Mo2TiTe6 (space group R-3) | LDA+SOC | density of states within about 0.2 eV of the Fermi level 0.553 states/eV per atom
LaAl3 (lanthanum trialuminide) (space group R-3m) | WC | calculated band gap 0.00 eV